DFT results

monoclinic V2Ti2Si3Ge (Pm, No. 6), uniaxial [100] strain of +2.4%
functional: rSCAN
N(E) within ~0.2 eV of E_F: 0.643 states/eV per atom

NiCuAl4 (Cmmm), on the lattice of PtCuAl4
functional: DFT-r2SCAN
N(E) within ~0.2 eV of E_F: 0.339 states/eV per atom

triclinic AuO2F6 (P-1, No. 2), uniaxial [100] strain of -3%
functional: r2SCAN+D3(BJ)
remark: doubtful: the average over energy may be far from the value at the Fermi level itself, and can even change the other way
N(E) within ~0.2 eV of E_F: 0.666 states/eV per atom

TaHfSe2Te2, isolated sheet, uniaxially strained by +2% along a shortest lattice vector
functional: DFT-PBEsol
N(E) within ~0.2 eV of E_F: 0.466 states/eV per atom
strain-induced change in total energy: 3.119 meV atom⁻¹
uniaxial stress (tension positive): 1.288 N/m

cubic TlAu2Y (Fm-3m, No. 225), external pressure of 1.5 GPa
functional: revTPSS
N(E) within ~0.2 eV of E_F: 0.422 states/eV per atom
⟨v_F⟩: 8.722 10⁵ m/s

tetragonal AlBiLa2O6 (P4/mmm, No. 123)
functional: r2SCAN+rVV10
N(E) within ~0.2 eV of E_F: 0.099 states/eV per atom

cubic Ga2CrMn (Fm-3m, No. 225)
functional: DFT-PBE
N(E) within ~0.2 eV of E_F: 0.545 states/eV per atom
⟨v_F⟩: 3.756 10⁵ m/s
spin polarization P close to the Fermi level: -53.80 %
max. atomic spin moment m_s: 2.627 Bohr magnetons

hexagonal CuCo (P-6m2, No. 187), uniaxial [11-20] strain of +0.8%
functional: DFT-PBEsol
N(E) within ~0.2 eV of E_F: 1.038 states/eV per atom
⟨v_F⟩: 3.127 10⁵ m/s
spin polarization P close to the Fermi level: -67.86 %
max. atomic spin moment m_s: 1.694 Bohr magnetons
strain-induced change in total energy: 0.245 meV atom⁻¹

tetragonal InAuCs2I6 (P4/mmm, No. 123)
functional: DFT-PBE
N(E) within ~0.2 eV of E_F: 0.119 states/eV per atom

tetragonal NbZrPb2O6 (P4/mmm, No. 123), +3% uniaxial deformation along [110], cell otherwise fixed
functional: DFT-PBEsol
N(E) within ~0.2 eV of E_F: 0.338 states/eV per atom
uniaxial stress (+ tensile, − compressive): 7.221 GPa

cubic InAlMn6 (Pm-3, No. 200)
functional: DFT-r2SCAN
N(E) within ~0.2 eV of E_F: 1.034 states/eV per atom
spin polarization P close to the Fermi level: -16.62 %
max. atomic spin moment m_s: 2.811 Bohr magnetons

orthorhombic Mo2W (Fmmm, No. 69)
functional: DFT (LDA)
N(E) within ~0.2 eV of E_F: 0.542 states/eV per atom
⟨v_F⟩: 7.938 10⁵ m/s

ZrTaTi2Si4 (Pmmm), -3.6% biaxial strain in the (100) plane
functional: BLYP
N(E) within ~0.2 eV of E_F: 0.579 states/eV per atom

cubic Co3VN (Pm-3m, No. 221)
functional: RPBE
N(E) within ~0.2 eV of E_F: 1.009 states/eV per atom
spin polarization P close to the Fermi level: 35.89 %
max. atomic spin moment m_s: 1.395 Bohr magnetons

tetragonal RuHfSr2O6 (I4/m, No. 87)
functional: LAK
N(E) within ~0.2 eV of E_F: 0.277 states/eV per atom
spin polarization P close to the Fermi level: -100 %
max. atomic spin moment m_s: 1.430 Bohr magnetons

NiAs-type MoN (P63/mmc, No. 194)
functional: DFT-r2SCAN
N(E) within ~0.2 eV of E_F: 0.445 states/eV per atom
⟨v_F⟩: 7.277 10⁵ m/s